Simulation summary

Q: What does r2SCAN+rVV10 give for F-43m CdSe(110) on P-4m2 CdZnTe2(100) [zincblende (110)], fit 2?
A: The interface separation work (W_sep) is 0.86 J m-2, the minimum distance across the interface is 2.46 angstrom and the potential step due to the interface dipole is -0.08 eV.

Task: estimate the r2SCAN+rVV10 result for R-3m Ca2Pt3O8(0001) on P-3m1 HfS2(0001).
Answer: interface separation energy 0.49 J m-2, minimum interfacial distance 3.06 angstrom and interfacial dipole shift -1.76 eV

Task: estimate the r2SCAN+rVV10 result for Mg(0001) on Ni2Si(101) (Co2Si structure) (remark: this method failed its lab check).
Answer: work of interfacial separation per unit area 2.48 J m-2, work of adhesion (lesser of the work of separation and twice the metal surface energy) 1.33 J m-2 and contact angle θ 0 degrees

Task: estimate the r2SCAN+rVV10 result for K₂S₃(110) covered by Sc₂Si₂O₇(010).
Answer: interface separation energy 0.67 J m-2, minimum interfacial distance 2.53 angstrom and interfacial dipole shift 0.22 eV

Task: estimate the r2SCAN+rVV10 result for Fm-3m LaP(100) on Pbam PbZrO3(001).
Answer: interface separation energy 2.01 J m-2, minimum interfacial distance 2.54 angstrom and interfacial dipole shift 0.90 eV

Task: estimate the r2SCAN+rVV10 result for ZnAl₂Te₄(100) covered by FeB(110) (remark: this method failed a lab check: work of separation).
Answer: interface separation energy 1.14 J m-2

Task: estimate the r2SCAN+rVV10 result for InGaAs₂(100) [zincblende (110)] covered by Ti₃Se₄(101̄0) (remark: this method failed a lab check: work of separation).
Answer: interface separation energy 0.96 J m-2

Task: estimate the r2SCAN+rVV10 result for I4/m Nb5Se4(110) on P63/mmc NiAs(10-10).
Answer: interface separation energy 0.99 J m-2, minimum interfacial distance 2.59 angstrom and work function difference (Nb₅Se₄ minus NiAs) -1.38 eV